DFT results

Sr-Pd-Cd compound Sr2Pd5Cd5 in P-6m2, #187, -1.2% biaxial strain in the (0001) plane by PET-OMAD-S (machine-learned potential) -> strain energy per atom 2.509 meV per atom, mean in-plane stress (negative in compression) -1.656 GPa
GeSi3O8 in P3, #143, -4.5% uniaxial strain along [1-100], other dimensions held by PBE -> strain energy per atom 2.942 meV per atom, σ_uniaxial (tensile > 0) -2.882 GPa
willemite-II Si3N4 in I-43d, #220, -1.2% biaxial strain in the (111) plane by PBEsol -> strain energy per atom 5.484 meV per atom, mean in-plane stress (negative in compression) -7.527 GPa
NbTaAsP in Cm, #8, -1.2% uniaxial strain along [010] by SevenNet-l3i5 (machine-learned potential) -> strain energy per atom 1.493 meV per atom, σ_uniaxial (tensile > 0) -2.337 GPa